Calculated properties

formula & symmetry & functional & volume per atom [Å3/atom] \\
\hline
intermetallic Y$_3$Fe$_8$Ni & R-3m & r2SCAN & 15.6 \\
intermetallic Ca$_{12}$AuZn$_6$ & Im-3 & r2SCAN & 29.6 \\